Calculated properties

[DFT-r2SCAN] InGaZnO4 (amorphous, low density, 4.75 g/cm³), O atom (bonded to 1 In, 2 Ga and 1 Zn; to 2 Ga and 1 Zn without the defect; 3.72 Å from the defect) at an O vacancy (charge +2; the missing O was bonded to 2 In, 1 Ga and 1 Zn; nearest metals Ga at 2.1 Å, In at 2.2 Å, In at 2.7 Å, Zn at 2.9 Å and Ga at 3.1 Å) (remark: such values missed their lab check; a learned potential made the glass; includes a lasting rearrangement of the glass): oxygen-17 quadrupolar coupling C_Q = -3.65 MHz, electric-field-gradient (EFG) asymmetry η = 0.66
[RPBE//rev-vdW-DF2] SiCl(CH3)3(ads) → Si(CH3)3(ads) + Cl(ads) on the W(110) surface (remark: the reactant is unbound in this method, so this means little): activation energy from the adsorbed reactant = 0.71 eV
[r2SCAN ΔSCF on r2SCAN+rVV10 geometries] bare RuAl(110) surface, surface Ru atom (bonded to 6 Al and 4 Ru, and to C of the adsorbate; 0.1 Å above the adsorbate-free surface's top heavy atom; one of 2 alike) beside reacted HfCp(NMe2)3 (split into C11H22HfN3 (on Al and Ru) and H (on Ru)), adsorbed at a surface density of 1.00 × 10¹⁴ per cm² (remark: its lab check passed, but had no case like this; other products may be lower): Ru 3d5/2 binding energy shift relative to the substrate peak = -0.07 eV, initial-state term of ΔE_B(Ru 3d5/2) relative to the substrate line = 0.00 eV, final-state component of the Ru 3d5/2 CLS (referenced to the substrate line) = -0.07 eV
[ωB97M-V/C-PCM//B3LYP-D4] conversion of H2O2 + Sn(OH)2(CH3)(OSn(OH)2(CH3)) to Sn(OH)3(CH3) + Sn(OH)2(CH3)(OOH) in water, in pure water, 1 M undissociated molecules, continuum solvation only (remark: checked against only a few measurements): ΔG_rxn at 25 °C = 4.4 kJ/mol
[rev-vdW-DF2] Ni in place of one Ru atom 3.9 Å below the stepped Ru(10-15) surface (remark: this method missed its lab check on pure metals): energy change on replacing one Ru with Ni (solid Ru and ferromagnetic solid Ni reservoirs) = 0.36 eV
[rev-vdW-DF2] Zr(MeCp)2Me(OMe) adsorbed on bare Cu(111), coverage 0.67 per nm², intact (remark: the same calculation in r2SCAN+rVV10 missed its lab check): adsorption energy, negative when adsorption is favourable = -0.93 eV
[DD-PBE0 on HSE06 geometries] α-quartz SiO2 [P3_221], Ge–Ge defect pair (Ge_Si–Ge_Si), charge -1, spin 1/2, about C1 symmetry, nucleus: O with 1 Si at 1.59 Å and 1 Ge at 1.85 Å, 1.85 Å from the atom with the most spin (remark: this charge is never the stable one): isotropic part of the ¹⁷O hyperfine tensor = -137 MHz, anisotropic part b of the ¹⁷O hyperfine interaction (A∥ = a_iso + 2b) = -25.4 MHz, oxygen-17 quadrupole coupling constant (QCC) = -4.69 MHz, site spin magnetisation (Voronoi-cell integration) = 0.158 electrons
[DFT-r2SCAN] Au3In [Pmmn], with the a axis shorter than b (remark: not checked against measurements): ballistic conductance per unit area across the (111) plane = 0.803 ×10¹⁵ S/m², average Sharvin conductance per unit area over all plane orientations = 0.797 ×10¹⁵ S/m²
[DFT-r2SCAN] a Ga dangling bond (backed by three N) near the interface of SiO2 on GaN(1-100), 0.6 Å into the GaN from interface 1 (remark: one site in one model; the same calculation in HSE06 failed its lab check on Si and SiC): effective electron correlation energy, U_eff, of the defect in charge state 0 = 0.95 eV
[RPBE ΔSCF on r2SCAN+rVV10 geometries] bare Ir(111), Ti atom (bonded to 4 F, and to Ir of the surface) of intact adsorbed TiF4, coverage 0.98 per nm² (remark: not checked against measurements; less sure for a transition metal in a compound): Ti 2p3/2 CLS relative to Ti coordinated to 4 F in an isolated TiF4 molecule, with the pre-adsorption surface work function added = -5.59 eV
[scalar-relativistic Hartree-Fock] isolated neutral Rb–Ag atom pair, lowest electronic state found, relative to the separated-atom limit (remark: not checked against measurements): interatomic potential at 2.2 Å = 2.422 eV, interatomic potential at 2.4 Å = 1.193 eV, interatomic potential at 2.6 Å = 0.481 eV
[DFT-PBEsol] cubic TaC [Fm-3m], vacancies created by randomly removing Ta atoms, concentration 12% on the tantalum sublattice, 5.8 per 100 sites overall (remark: some light atoms bonded to each other): shortest Ta–Ta distance = 2.98 angstrom, minimum Ta–C nearest-neighbor distance = 2.03 angstrom, shortest C–C distance = 1.31 angstrom